DFT results

We ran DFT-r2SCAN on Sc2MgPt4Al (P4/mmm) and found that its average Bader volume of Sc is 9.5 Å3, its average Bader volume of Mg is 5.3 Å3, its average Bader volume of Pt is 24.7 Å3 and its average Bader volume of Al is 7.0 Å3.